| Compound | Symmetry | Case | Functional | Remark | Result |
|---|---|---|---|---|---|
| monoclinic ZrO2 | P21/c | Hf on Zr's site next to interstitial O, charge -2, atom: O with 3 Zr at 2.09 to 2.19 Å and 5 O at 2.36 to 2.62 Å, part of the defect | r2SCAN ΔSCF | such values missed their lab check | O 1s core-level binding energy shift relative to the average over O sites in the perfect crystal -1.34 eV; initial-state component of the O 1s XPS chemical shift, referenced to the mean of all oxygen sites in the defect-free crystal -1.15 eV; final-state contribution to the O 1s core-level shift relative to the average over O sites in the perfect crystal -0.19 eV |
| monoclinic hafnium oxide | P2_1/c | substitutional Sn on the Hf site adjacent to substitutional Ca on the Hf site, charge -1, spin 1/2, about C1 symmetry, nucleus: Hf with 7 O at 2.03 to 2.28 Å, 3.84 Å from the atom with the most spin | HSE | this charge is never the stable one; the isotropic part lacks core polarization | Hf-177 isotropic HFCC -3.16 MHz; ¹⁷⁷Hf anisotropic hyperfine parameter b (A∥ = a + 2b) 1.76 MHz |
| indium zinc oxide (amorphous, 1 In per 2 Zn) | - | Zn atom (with a share of the trapped electrons; neighbours O at 1.96, 2.04 and 2.17 Å; nearest metal Zn at 2.48 Å; 4.04 Å from the defect) at interstitial H (charge -1; as a hydroxyl; nearest metals Zn at 2.5 Å, Zn at 2.6 Å, Zn at 2.6 Å, In at 2.7 Å and In at 2.7 Å) | LAK on r2SCAN geometries | such values missed their lab check; a learned potential made the glass; it may ionize in a larger cell; metals trap two of the electrons, and in HSE06 such forms are almost never as stable as charge +1; includes a lasting rearrangement of the glass | ⁶⁷Zn quadrupole coupling C_Q (eQV_zz/h) 24.6 MHz; asymmetry parameter of the nuclear quadrupole interaction 0.71 |
| α-cristobalite SiO2(101) surface with a single-silanol density of 4.9 nm⁻² | - | reaction O-VOCl2* + H2O + H2O → O-VOCl(OH)* + HCl + H2O (co-reactant's ligand exchange; following O-H* + VOCl3 → O-VOCl2* + HCl; the grafted V is bonded to one O of the surface), 1.63 nm² supercell | ωB97M-V//r2SCAN+rVV10 | not checked against measurements | E_coads of both molecules before reaction, negative = bound -1.15 eV; energy of reaction between isolated reactants and isolated products 0.09 eV; reaction energy to the adsorbed product state, referenced to the separated reactants, before desorption -0.55 eV; E_des (both gaseous products together) 0.65 eV |
| GeSe2 in the amorphous state | - | reaction Ge-Se + NH3 → Ge-NH2 + H-Se of one molecule with one Ge-Se bond, transition state for one 2.4 Å Ge–Se bond chosen for a low TS energy, attacked Ge bonded to 4 Se, leaving Se bonded to 2 Ge with a bond angle of 79° | r2SCAN+rVV10 | a learned potential made the glass; a higher saddle may lie on the way | net charge on the attacked Ge by Bader partitioning 1.29 e; Bader charge q(Se) of the leaving atom -0.21 e; q_Bader(N of the molecule) -1.31 e; Bader charge q(H) of the transferred atom 0.01 e |
| gas-phase ligand exchange between Hf(N(CH3)2)4 and BCl3 giving Hf(N(CH3)2)3Cl and BCl2N(CH3)2 | - | - | r2SCAN-D4//ωB97X-D3(BJ) | not checked against measurements | molar reaction enthalpy Δ_rH at T = 298 K -183.2 kJ mol⁻¹ |
| wurtzite gallium nitride | P6_3mc | substitutional Fe on the Ga site adjacent to substitutional As on the N site, charge +1, spin 2, about C3v symmetry, nucleus: Ga with 4 N at 1.92 to 1.98 Å, 2.85 Å from the atom with the most spin, mean of 3 alike | r2SCAN on HSE06 geometries | may be spin-contaminated; the sign means little, as η is near 1 | nuclear quadrupole coupling constant (NQCC) of gallium-69 14.3 MHz |
| bare TiN(100) | - | C atom (bonded to 2 H and 2 C; one of 2 alike) of intact adsorbed BuNH2, coverage 0.86 per nm² | r2SCAN ΔSCF on r2SCAN+rVV10 geometries | not checked against measurements; the hole is probably overscreened in this small cell | core-level C 1s binding-energy shift (relative to C bonded to 2 H and 2 C in gaseous BuNH2, a mean over 2 such atoms, after adding the adsorbate-free surface's work function) -1.22 eV; final-state (screening) part of the C 1s shift (relative to C bonded to 2 H and 2 C in gaseous BuNH2, a mean over 2 such atoms, after adding the adsorbate-free surface's work function) -1.94 eV |